Calculated properties

- Mo$_3$HfN$_4$ [No. 10], shear strain of +6.75% between the [001] and [010] directions: r²SCAN mean nearest-neighbor separation 2.139 angstrom, minimum first-shell distance around Mo 2.134 angstrom, distance from Mo to its farthest first-shell neighbor 2.283 angstrom
- AlInSc$_2$N$_4$ [No. 119]: PBEsol+SOC harmonic average of the effective mass of holes over crystal directions 0.650 mₑ
- NbLaBa$_2$O$_6$ [No. 12], under biaxial strain of +1.5% in the (010) plane: GGA-PBEsol (remark: doubtful) harmonic average of the effective mass of holes over crystal directions 3.076 mₑ
- Ga2Al5As7 [C2], +1.5% biaxial strain in the (100) plane: GGA-PBE harmonic average of the effective mass of holes over crystal directions 0.182 mₑ